Simulation summary

Within r²SCAN, orthorhombic Co2 Fe3 Mn1 Ni2 [Amm2] (remark: doubtful: it includes the strain energy of another functional's geometry) is found to have a formation energy from the elements of 0.04 eV/atom.

cubic Cu1 Mo1 Pd1 Pt1 [F-43m] was studied in HSE, where its average volume per atom equals 14.5 Å³/atom.

orthorhombic Al5 Fe1 Pd1 Sr1 [Imm2] was studied in PET-OMat-S (machine-learned potential), where its bulk modulus B equals 66 GPa.

orthorhombic GaO (gallium(II) oxide) [Imm2] was studied in GGA-PBEsol, where its hole effective mass mh* harmonically averaged over directions equals 0.541 mₑ, its Voigt–Reuss–Hill shear modulus equals 40.07 GPa, its VRH-averaged elastic modulus E equals 100.6 GPa, its VRH Poisson's ratio equals 0.256 and its polycrystalline longitudinal elastic wave velocity vl equals 5.131 km/s.